Calculated properties

| compound | symmetry | method | remark | average volume per atom [Å³ per atom] |
|---|---|---|---|---|
| orthorhombic I3 Sc1 | Cmcm, No. 63 | LDA | doubtful: it relaxed to a cell whose proportions differ from the given one's by over 8% | 33.3 |